First-principles data

## CuHFCl in R3m, 2D sheet, 3-layer
PBE+D3(BJ) results
cleavage energy: 0.9 J/m2